DFT results

Calculations on Al2NP in No. 156 with hybrid DFT (HSE06) yield a computed E_gap of 0.35 eV.

With DFT (LDA), we obtain for CrBr2 in C2/m (remark: not the ground state) a computed E_gap of 0.00 eV.

With DFT (PBEsol), we obtain for Ag2Au in No. 15 a computed E_gap of 0.00 eV.

Calculations on CuPt-ordered Ga2PAs (11-20) in No. 160 (11.8 Å film) with HSE06@PBE yield a computed E_gap of 1.64 eV. Experiment gives bulk GaP0.5As0.5 (alloy, F-43m) a band gap of 2.05 eV.